{"compound": "tetragonal intermetallic Hf2AuAl", "space_group": "P4/mmm", "method": "r²SCAN", "interband ε2 (0.5 eV)": 48, "interband ε2 (0.75 eV)": 46, "interband ε2 (1 eV)": 39, "interband ε2 (1.25 eV)": 36, "interband ε2 (1.5 eV)": 23, "interband ε2 (2 eV)": 17}
{"compound": "monoclinic BaIn2As2 (barium indium arsenide)", "space_group": "P2/m", "method": "r2SCAN+rVV10", "mean Bader basin volume (Ba) [Å³]": 28.0, "mean Bader basin volume (In) [Å³]": 26.2, "mean Bader basin volume (As) [Å³]": 33.7}